Calculated properties

We ran r2SCAN on r2SCAN+rVV10 geometries on an F atom (in C5H5F3O2; bonded to C; one of 3 alike) of reacted trifluoroacetylacetone (enol) (turned into C6H8F3O2 (with CH3 from the slab, on Si)) on TMS-functionalized α-cristobalite SiO₂(101) with 2.4 O-TMS and 2.4 OH per nm² (coverage 0.61 per nm²) (remark: one of several forms of this termination; other products may be lower) and found that its ground-state partial charge on F from Bader analysis is -0.67 e, its Bader charge on core-ionised F, counting the hole's positive charge is 0.06 e, its adsorbate Bader electron gain in the core-hole state (overstates charge transfer) is 0.18 and its full span of initial-state F 1s XPS shifts within the set of like atoms (highest − lowest) is 0.09 eV.

We ran r2SCAN on r2SCAN+rVV10 geometries on an F atom (bonded to C, and to Hf of the surface) of intact adsorbed hexafluorobutadiene on fluorinated (1̄11) face of monoclinic-phase HfO₂ carrying 18.3 fluorine atoms per square nanometer (coverage 0.76 per nm²) (remark: the surface is metastable, as it has a lower form) and found that its ground-state partial charge on F from Bader analysis is -0.67 e, its Bader charge on core-ionised F, counting the hole's positive charge is 0.03 e and its adsorbate Bader electron gain in the core-hole state (overstates charge transfer) is 0.06.

When an F atom (no bond to the surface; accepting 2 H bonds from N) of reacted ClF3 (split into ClF2 (with no bond to the surface) and F (on H)) on AlN(0001), with NH2 on three in four of the top Al atoms and NH3 on the rest (coverage 1.00 per nm²) is calculated with r2SCAN on r2SCAN+rVV10 geometries (remark: the slab has an unscreened polarization field; other products may be lower), the ground-state partial charge on F from Bader analysis is -0.67 e, the Bader charge on core-ionised F, counting the hole's positive charge is 0.00 e and the adsorbate Bader electron gain in the core-hole state (overstates charge transfer) is 0.12.

We ran r2SCAN on r2SCAN+rVV10 geometries on an F atom (in F6Mo; bonded to Mo, and to Si of the surface) of reacted MoF6 (split into F5Mo (on Ge) and F (on Si)) on Si₀.₅Ge₀.₅(100) with every Si–Ge dimer saturated by OH (on Si) and H (on Ge), adjacent dimers in a row oppositely oriented (coverage 0.82 per nm²) (remark: one random arrangement of the alloy; other products may be lower) and found that its ground-state partial charge on F from Bader analysis is -0.87 e, its Bader charge on core-ionised F, counting the hole's positive charge is -0.10 e and its adsorbate Bader electron gain in the core-hole state (overstates charge transfer) is 0.22.

We ran r²SCAN on (100) cleavage through a layer of substitutional F on N sites in TiN in No. 225 (2.79 F per nm² or 1 per 4 primitive cells of the plane, neutral cell, cut between atomic planes 2.12 Å apart, with Ti and N outermost on both sides, with F on the relaxed surface after cleaving) and found that its partial charge on fluorine from Bader analysis is -0.87 e, its minimum F-Ti distance is 2.386 Å and its vertical position of F with respect to the outermost host atom (positive outward) is 0.82 Å.

We ran r2SCAN on r2SCAN+rVV10 geometries on an F atom (bonded to 2 Ga of the surface) of reacted HF (split into F (on Ga) and H (on O)) on bare β-Ga2O3(010) (coverage 0.73 per nm²) (remark: the surface is metastable, as it has a lower form; other products may be lower) and found that its ground-state partial charge on F from Bader analysis is -0.73 e, its Bader charge on core-ionised F, counting the hole's positive charge is -0.01 e and its adsorbate Bader electron gain in the core-hole state (overstates charge transfer) is 0.27.

We ran r²SCAN on an extra F atom in amorphous Hf41Si11N48 (in one cell, at the most stable site, with nearby atoms Hf 2.08, Hf 2.17, N 2.58 Å away) (remark: a learned potential made the glass) and found that its F net atomic charge (Bader partitioning) is -0.81 e, its est. partial vol. of F is 10.8 Å³ and its max. host atom displacement (N moves most) is 0.75 Å.

We ran r2SCAN on r2SCAN+rVV10 geometries on an F atom (bonded to C; one of 3 alike) of intact adsorbed hexafluorobutadiene on bare W(110) surface (coverage 0.88 per nm²) (remark: at best metastable, as a reacted form is lower) and found that its ground-state partial charge on F from Bader analysis is -0.66 e, its Bader charge on core-ionised F, counting the hole's positive charge is 0.02 e, its adsorbate Bader electron gain in the core-hole state (overstates charge transfer) is 0.68 and its full span of initial-state F 1s XPS shifts within the set of like atoms (highest − lowest) is 0.21 eV.

When an F atom (bonded to Si of the surface) of reacted ClF3 (split into ClF (with no bond to the surface), CH3F (with CH3 from the slab, with no bond to the surface) and F (on Si)) on Si(111), with one CH3 on each top Si atom (coverage 0.87 per nm²) is calculated with r2SCAN on r2SCAN+rVV10 geometries (remark: other products may be lower), the ground-state partial charge on F from Bader analysis is -0.88 e, the Bader charge on core-ionised F, counting the hole's positive charge is -0.08 e and the adsorbate Bader electron gain in the core-hole state (overstates charge transfer) is 0.14.

When an F atom (bonded to W, and to Zr of the surface; one of 3 alike) of intact adsorbed WF6 on bare monoclinic-phase ZrO₂ (1̄11) substrate (coverage 0.75 per nm²) is calculated with r2SCAN on r2SCAN+rVV10 geometries (remark: at best metastable, as a reacted form is lower), the ground-state partial charge on F from Bader analysis is -0.69 e, the Bader charge on core-ionised F, counting the hole's positive charge is 0.00 e, the adsorbate Bader electron gain in the core-hole state (overstates charge transfer) is 0.21 and the full span of initial-state F 1s XPS shifts within the set of like atoms (highest − lowest) is 0.19 eV.

We ran r2SCAN on r2SCAN+rVV10 geometries on an F atom (in F5W; bonded to W, and to Co of the surface; F-W 1.95 Å, F-surface Co 2.14 Å; one of 2 alike) of the adsorbed product of the step WF6 → WF5* + F* on bare Co(0001) surface (coverage 1.19 per nm²) (remark: the product may have lower forms) and found that its ground-state partial charge on F from Bader analysis is -0.66 e, its Bader charge on core-ionised F, counting the hole's positive charge is -0.02 e and its adsorbate Bader electron gain in the core-hole state (overstates charge transfer) is 0.68.